Computed values

Task: estimate the PBEsol result for a (110)-oriented surface of La₄PdCu₃ (Pmm2).
Answer: surface energy σ 0.96 J/m^2